Computed values

* Ca2Nb2O7 in Fd-3m, In substituting for Ca, 1 in 8: DFT (PBEsol) theoretical maximum gap around the Fermi energy 2.256 eV, theoretical energy of the lowest unoccupied state relative to the highest occupied state 0.000 eV; vs expt.: undoped Ca2Nb2O7 (phase not stated): band gap 4.3 eV (powder)
* K$_3$Au$_3$As$_2$ (potassium gold arsenide) in R$\bar{3}$m, No. 166, neutral potassium monovacancy (18-fold site), 32-atom supercell: hybrid DFT (HSE06) theoretical maximum gap around the Fermi energy 1.552 eV, theoretical energy of the lowest unoccupied state relative to the highest occupied state 0.000 eV
* Y5ScN6 in C2/m, Si substituting for N (site 2 of 2), 1 in 24: hybrid DFT (HSE06) theoretical maximum gap around the Fermi energy 0.332 eV, theoretical energy of the lowest unoccupied state relative to the highest occupied state 0.332 eV, net magnetic moment of the simulation cell (spin only) 1 μB, highest spin moment of any atom 0.355 μB
* MgPb3S3Se in P1, neutral Mg vacancy, 32-atom cell: TASK theoretical maximum gap around the Fermi energy 2.013 eV, theoretical energy of the lowest unoccupied state relative to the highest occupied state 0.000 eV
* orthorhombic SrZrO$_3$ in Pnma, No. 62, substitutional molybdenum on the zirconium site, 25% Mo substitution: DD-RSH-CAM (remark: doubtful) theoretical maximum gap around the Fermi energy 2.672 eV
* PdSi$_7$O$_{16}$ in P1, No. 1, pair in the middle configuration: HSEsol theoretical maximum gap around the Fermi energy 2.105 eV, theoretical energy of the lowest unoccupied state relative to the highest occupied state 1.535 eV, net magnetic moment of the simulation cell (spin only) 2 μB, highest spin moment of any atom 0.770 μB
* ordered BaSe$_{1.5}$S$_{0.5}$ in P1, No. 1, neutral selenium monovacancy (site 2 of 3), 36-atom supercell: OFR2 theoretical maximum gap around the Fermi energy 1.153 eV, theoretical energy of the lowest unoccupied state relative to the highest occupied state 1.153 eV
* rhombohedral RbK₂LaI₆ in R3, rhombohedral: DFT (PBEsol) theoretical maximum gap around the Fermi energy 3.368 eV, theoretical energy of the lowest unoccupied state relative to the highest occupied state 3.368 eV
* Cs$_2$NaFeBr$_6$ (cesium sodium iron bromide) in I4/mmm, No. 139, substitutional rubidium on the cesium site, 1/6 substitution: r²SCAN+rVV10 (remark: not the ground state) theoretical maximum gap around the Fermi energy 1.165 eV, theoretical energy of the lowest unoccupied state relative to the highest occupied state 1.165 eV
* Bi$_2$MoO$_6$ (bismuth molybdenum oxide) in P4$_2$/mnm, No. 136, substitutional titanium on the bismuth site, 1/8 substitution: HISS (remark: doubtful) theoretical maximum gap around the Fermi energy 1.900 eV; vs expt.: undoped Bi2MoO6 (Pca21): optical gap 2.66 eV (powder, microspheres, Tauc plot)
* intermetallic LiZrRhPb in F$\bar{4}$3m, No. 216: hybrid DFT (HSE06) theoretical maximum gap around the Fermi energy 1.579 eV, theoretical energy of the lowest unoccupied state relative to the highest occupied state 1.579 eV
* ordered Cd$_{0.625}$Hg$_{0.375}$Se$_{0.75}$Te$_{0.25}$ in P1, No. 1, neutral selenium monovacancy (site 1 of 6), 32-atom supercell: B1WC theoretical maximum gap around the Fermi energy 1.341 eV, theoretical energy of the lowest unoccupied state relative to the highest occupied state 1.341 eV
* Sc3Cd2InO8 in Cm, neutral O vacancy (site 8 of 8), 28-atom cell: MS0 theoretical maximum gap around the Fermi energy 2.187 eV, theoretical energy of the lowest unoccupied state relative to the highest occupied state 2.187 eV
* InAl$_2$P$_2$As in Cm, No. 8, neutral arsenic-on-phosphorus antisite (next to 3 Al and 1 In), 36-atom supercell: sX-LDA theoretical maximum gap around the Fermi energy 1.820 eV, theoretical energy of the lowest unoccupied state relative to the highest occupied state 1.820 eV
* Cu2ZnSnS4 in I-42m, Hf substituting for Cu, 1 in 10: hybrid DFT (HSE06) (remark: doubtful) theoretical maximum gap around the Fermi energy 0.792 eV
* ordered Cd$_{0.4}$Zn$_{0.6}$S$_{0.2}$Te$_{0.8}$ in Cm, No. 8: GW (G0W0@r²SCAN) theoretical maximum gap around the Fermi energy 1.086 eV, theoretical energy of the lowest unoccupied state relative to the highest occupied state 1.086 eV